With QSGW, we obtain for CsTiO6Br (space group P312) a computed smallest direct gap of 4.635 eV. With r²SCAN, we obtain for LaTeBr (space group P4/nmm) (at the lattice parameters of LaTeCl) a lowest zone-center optical phonon frequency (negative if imaginary) of 65.45 cm⁻¹. With HSE06, we obtain for Zr4SnPN2 (space group P-6m2) an E_f of -1.41 eV/atom. Calculations on RuPt₂Zn (space group P4/mmm) with r²SCAN yield a room-temperature resistivity of 17.2 uOhm cm.